LaSc3Zn4 in P4/mmm, tetragonal, Hf_Sc (site 2 of 3), 1 in 12 by r2SCAN+D3(BJ) -> density of states within about 0.4 eV of the Fermi level 0.825 states/eV per atom
YZnIn6 in P4/mmm, tetragonal, neutral Zn_Y, 32-atom cell by r2SCAN -> density of states within about 0.4 eV of the Fermi level 0.446 states/eV per atom
TaNb2WS8 in R3m, rhombohedral, Cl_S (site 5 of 8), 1 in 24 by r2SCAN -> density of states within about 0.4 eV of the Fermi level 0.486 states/eV per atom
La2PtAl in R3m by r2SCAN+SOC -> density of states within about 0.4 eV of the Fermi level 0.709 states/eV per atom